Task: estimate the r²SCAN result for orthorhombic BLaNi3 (Imma, no. 74).
Answer: interband ε2 at 3 eV 11 and interband ε2 at 5 eV 7.7